{"compound": "β-NaS", "system": "neutral Na vacancy (site 2 of 2), Na-rich chemical potentials, 32 atoms per supercell, biaxial ε_∥ = +1% in (0001)", "method": "optB88-vdW", "remark": "doubtful: it includes the strain energy of another functional's geometry", "formation energy [eV]": 2.54}
{"compound": "scandium indium nitride ScInN2", "space_group": "#10", "method": "DFT-r2SCAN", "volume [Å³ per atom]": 12.1}
{"compound": "MnZn", "space_group": "Pm-3m", "system": "(110) surface, 6.2 Å film", "method": "DFT-PBEsol", "density of states within about 0.2 eV of the Fermi level [states/eV per atom]": 0.864, "largest spin moment on one atom [μB]": 3.279}
{"compound": "zinc-blende AlP", "space_group": "F-43m", "system": "neutral Al vacancy, 32-atom cell", "method": "DFT-PBEsol", "remark": "doubtful: the moment doesn't fit the electron count, so bands are partly filled on this k-mesh", "net spin moment of the cell [μB]": 1.889, "largest spin moment on one atom [μB]": 0.140}